Simulation summary

Q: What does r2SCAN+rVV10 shifted to the HSE06 gap give for orthorhombic RbHTe (Amm2)?
A: The calculated energy difference ΔE (absorption onset minus band gap) is 1.76 eV, the optical absorption edge at 10 μm⁻¹ (direct transitions only) is 2.94 eV, the direct-transition absorption coefficient α(589 nm) is 0.47 per μm and the theoretical maximum power conversion efficiency of a 0.5 μm thick solar cell from direct absorption is 5.8 %.

Q: What does r2SCAN shifted to the HSE06 gap give for LiCrS2 (P-3m1)?
A: The calculated energy difference ΔE (absorption onset minus band gap) is 0.35 eV, the optical absorption edge at 10 μm⁻¹ (direct transitions only) is 2.98 eV, the direct-transition absorption coefficient α(589 nm) is 0.00 per μm and the theoretical maximum power conversion efficiency of a 0.5 μm thick solar cell from direct absorption is 5.8 %.

Q: What does r2SCAN shifted to the HSE06 gap give for SrVN2 (P21/c)?
A: The calculated energy difference ΔE (absorption onset minus band gap) is 0.02 eV, the optical absorption edge at 10 μm⁻¹ (direct transitions only) is 1.66 eV and the theoretical maximum power conversion efficiency of a 0.5 μm thick solar cell from direct absorption is 31.4 %.

Task: estimate the r2SCAN shifted to the HSE06 gap result for BaAc2NpN5 (Immm).
Answer: calculated energy difference ΔE (absorption onset minus band gap) 0.30 eV, optical absorption edge at 10 μm⁻¹ (direct transitions only) 2.28 eV, direct-transition absorption coefficient α(589 nm) 5.4 per μm and theoretical maximum power conversion efficiency of a 0.5 μm thick solar cell from direct absorption 24.3 %

Task: estimate the r2SCAN+rVV10 shifted to the HSE06 gap result for Cs2CuCrS4 (C2/c).
Answer: calculated energy difference ΔE (absorption onset minus band gap) 0.09 eV, optical absorption edge at 10 μm⁻¹ (direct transitions only) 2.29 eV, direct-transition absorption coefficient α(589 nm) 6.2 per μm and theoretical maximum power conversion efficiency of a 0.5 μm thick solar cell from direct absorption 24.5 %

Task: estimate the r2SCAN+U+rVV10 shifted to the HSE06 gap result for triclinic NaMnGe2Cl8 (P-1).
Answer: calculated energy difference ΔE (absorption onset minus band gap) 0.03 eV, optical absorption edge at 10 μm⁻¹ (direct transitions only) 1.29 eV, direct-transition absorption coefficient α(589 nm) 0.56 per μm and theoretical maximum power conversion efficiency of a 0.5 μm thick solar cell from direct absorption 26.7 %

Q: What does r2SCAN+rVV10 shifted to the HSE06 gap give for GdTeBr (Pmmn)?
A: The calculated energy difference ΔE (absorption onset minus band gap) is 0.35 eV, the optical absorption edge at 10 μm⁻¹ (direct transitions only) is 2.84 eV, the direct-transition absorption coefficient α(589 nm) is 0.00 per μm and the theoretical maximum power conversion efficiency of a 0.5 μm thick solar cell from direct absorption is 12.0 %.

Q: What does r2SCAN+rVV10 shifted to the HSE06 gap give for monoclinic Cs3La2YTe6 (cesium lanthanum yttrium telluride) (C2/m)?
A: The calculated energy difference ΔE (absorption onset minus band gap) is 0.59 eV, the optical absorption edge at 10 μm⁻¹ (direct transitions only) is 2.82 eV, the direct-transition absorption coefficient α(589 nm) is 0.00 per μm and the theoretical maximum power conversion efficiency of a 0.5 μm thick solar cell from direct absorption is 6.7 %.

Task: estimate the r2SCAN shifted to the HSE06 gap result for Ag2Cu2TeO6 (C2/m).
Answer: calculated energy difference ΔE (absorption onset minus band gap) 0.15 eV, optical absorption edge at 10 μm⁻¹ (direct transitions only) 2.74 eV, direct-transition absorption coefficient α(589 nm) 0.00 per μm and theoretical maximum power conversion efficiency of a 0.5 μm thick solar cell from direct absorption 12.5 %

Task: estimate the r2SCAN shifted to the HSE06 gap result for monoclinic PmTb3S6 (promethium terbium sulfide) (P21/m) (remark: 4f levels left out).
Answer: calculated energy difference ΔE (absorption onset minus band gap) 0.62 eV, optical absorption edge at 10 μm⁻¹ (direct transitions only) 3.69 eV, direct-transition absorption coefficient α(589 nm) 0.036 per μm and theoretical maximum power conversion efficiency of a 0.5 μm thick solar cell from direct absorption 10.2 %

Q: What does r2SCAN+rVV10 shifted to the HSE06 gap give for monoclinic Tl2NpPu2S6 (thallium neptunium plutonium sulfide) (C2/m)?
A: The calculated energy difference ΔE (absorption onset minus band gap) is 0.04 eV, the optical absorption edge at 10 μm⁻¹ (direct transitions only) is 2.05 eV, the direct-transition absorption coefficient α(589 nm) is 19 per μm and the theoretical maximum power conversion efficiency of a 0.5 μm thick solar cell from direct absorption is 25.3 %.

Task: estimate the r2SCAN+rVV10 shifted to the HSE06 gap result for Cs2NaLi3As2 (Pm).
Answer: calculated energy difference ΔE (absorption onset minus band gap) 0.48 eV, optical absorption edge at 10 μm⁻¹ (direct transitions only) 2.32 eV, direct-transition absorption coefficient α(589 nm) 5.7 per μm and theoretical maximum power conversion efficiency of a 0.5 μm thick solar cell from direct absorption 23.3 %

Task: estimate the r2SCAN+rVV10 shifted to the HSE06 gap result for monoclinic K2CaPaSe4 (potassium calcium protactinium selenide) (P2/m).
Answer: calculated energy difference ΔE (absorption onset minus band gap) 0.26 eV, optical absorption edge at 10 μm⁻¹ (direct transitions only) 4.46 eV, direct-transition absorption coefficient α(589 nm) 0.00 per μm and theoretical maximum power conversion efficiency of a 0.5 μm thick solar cell from direct absorption 8.9 %

Q: What does r2SCAN+rVV10 shifted to the HSE06 gap give for CsCaPSe4 (P21/m)?
A: The calculated energy difference ΔE (absorption onset minus band gap) is 0.41 eV, the optical absorption edge at 10 μm⁻¹ (direct transitions only) is 3.44 eV, the direct-transition absorption coefficient α(589 nm) is 0.00 per μm and the theoretical maximum power conversion efficiency of a 0.5 μm thick solar cell from direct absorption is 4.4 %.

Task: estimate the r2SCAN+rVV10 shifted to the HSE06 gap result for monoclinic K2SnSbH (P21/m).
Answer: calculated energy difference ΔE (absorption onset minus band gap) 0.21 eV, optical absorption edge at 10 μm⁻¹ (direct transitions only) 2.23 eV, direct-transition absorption coefficient α(589 nm) 5.2 per μm and theoretical maximum power conversion efficiency of a 0.5 μm thick solar cell from direct absorption 24.5 %

Task: estimate the r2SCAN shifted to the HSE06 gap result for monoclinic Na2ZnAsH (P21/m).
Answer: calculated energy difference ΔE (absorption onset minus band gap) 0.25 eV, optical absorption edge at 10 μm⁻¹ (direct transitions only) 2.95 eV, direct-transition absorption coefficient α(589 nm) 0.23 per μm and theoretical maximum power conversion efficiency of a 0.5 μm thick solar cell from direct absorption 16.5 %